{"formula": "Cd3 Se7 Zn4", "sg": "R3", "case": "V_Cd^{0} defect, pure-element reservoirs, 42-atom supercell", "xc": "DFT-HSE06", "remark": "doubtful: it includes the strain energy of another functional's geometry", "formation energy [eV]": 4.36}
{"formula": "IrCoNi4Al6", "sg": "I4mm", "case": "neutral Ni-on-Al antisite (next to 6 Al, 2 Co, 2 Ir and 4 Ni), 24-atom cell, from the pure elements", "xc": "MACE-MPA-0 (machine-learned potential)", "formation energy [eV]": 1.25}
{"formula": "Au2 Sn5 Sr5", "sg": "C2/m", "case": "Sr_Sn^{0} defect (8-fold site), pure-element reservoirs, 36-atom supercell", "xc": "DFT (LDA)", "remark": "doubtful: it includes the strain energy of another functional's geometry", "formation energy [eV]": 0.76}
{"formula": "Ca2MgZn4Al3", "sg": "P-4m2", "case": "neutral Ca-on-Al antisite (5-fold site), 30-atom cell, from the pure elements", "xc": "PET-OMAD-S (machine-learned potential)", "formation energy [eV]": 1.15}
{"formula": "Hf1 N5 Nb1 Zr3", "sg": "R3m", "case": "V_Zr^{0} defect (site 3 of 3), pure-element reservoirs, 30-atom supercell", "xc": "DFT-PBEsol", "formation energy [eV]": 3.23}
{"formula": "Li1 Rh1 Se2", "sg": "P-3m1", "case": "Rh_i^{0} defect, pure-element reservoirs, 36-atom supercell", "xc": "DFT-HSE06", "remark": "doubtful: it includes the strain energy of another functional's geometry", "formation energy [eV]": 2.24}
{"formula": "C4 N3 O1 Zr8", "sg": "R-3m", "case": "V_N^{0} defect, pure-element reservoirs, 32-atom supercell", "xc": "DFT-r2SCAN", "formation energy [eV]": 3.53}
{"formula": "CaAu2GaAl", "sg": "P4/nmm", "case": "neutral Au vacancy (4-fold site), 30-atom cell, from the pure elements", "xc": "DFT-PBEsol", "formation energy [eV]": 1.18}
{"formula": "Ti3Pd2Al2", "sg": "R-3m", "case": "neutral Al-on-Ti antisite (next to 6 Al, 4 Pd and 4 Ti), 28-atom cell, from the pure elements", "xc": "DFT (LDA)", "remark": "doubtful: it includes the strain energy of another functional's geometry", "formation energy [eV]": -0.72}
{"formula": "ordered GaTe0.125Se0.625S0.25", "sg": "Pm", "case": "Te_i^{0} defect, pure-element reservoirs, 32-atom supercell", "xc": "rVV10", "formation energy [eV]": 2.04}
{"formula": "NiCr2TiO6", "sg": "R3", "case": "neutral O vacancy (site 2 of 2), 40-atom cell, from the pure elements", "xc": "DFT-HSE06", "remark": "doubtful: it includes the strain energy of another functional's geometry", "formation energy [eV]": 5.35}
{"formula": "2H-WTe2", "sg": "P63/mmc", "case": "neutral W vacancy, 24-atom cell, Te-rich", "xc": "r2SCAN+rVV10", "formation energy [eV]": 2.36}
{"formula": "Nb1 O12 Ti5", "sg": "C2/m", "case": "H_i^{0} defect, pure-element reservoirs, 36-atom supercell", "xc": "DFT-r2SCAN", "formation energy [eV]": 0.69}
{"formula": "ZrSn3S7Se", "sg": "P1", "case": "neutral S vacancy (site 6 of 7), 24-atom cell, from the pure elements", "xc": "r2SCAN+D3(BJ)", "remark": "doubtful: it includes the strain energy of another functional's geometry", "formation energy [eV]": 1.90}
{"formula": "Ca1 Cs4 F5", "sg": "I4/m", "case": "V_Cs^{0} defect, pure-element reservoirs, 30-atom supercell", "xc": "PET-MAD-S 1.6 (machine-learned potential)", "formation energy [eV]": 0.15}
{"formula": "Ag8 Ga4 Sr1", "sg": "C2/m", "case": "V_Ag^{0} defect (10-fold site), pure-element reservoirs, 26-atom supercell", "xc": "MACE-MPA-0 (machine-learned potential)", "formation energy [eV]": 0.48}